DFT results

* O vacancy with added N near the interface of amorphous SiO₂ on β-Ga₂O₃(2̄01), 1.0 Å into the β-Ga2O3 from interface 1: TASK (remark: one site in one model; a metastable level in HSE06; the passivant doesn't stay bonded at the defect; the defect moves or rebonds away from this site; includes a wider rearrangement of the stack; the same calculation in HSE06 missed its lab check) transition level above valence band of β-Ga2O3 (+4/+3) 1.31 eV
* C on O's site near the interface of amorphous Al2O3 on β-Ga2O3(-201), 0.8 Å into the β-Ga2O3 from interface 1: r²SCAN (remark: one site in one model; one charge is only metastable; the same calculation in HSE06 missed its lab check) transition level above valence band of β-Ga2O3 (-1/-2) 4.18 eV